Calculated properties

Ti₁₁Co₄Pd₉ (No. 65) / DFT-r2SCAN / volume 15 Å³/atom
Sc₂RhSi₃ (No. 8) / DFT-r2SCAN / permittivity at 633 nm (ε1) -1.0 / permittivity at 633 nm (ε2) 21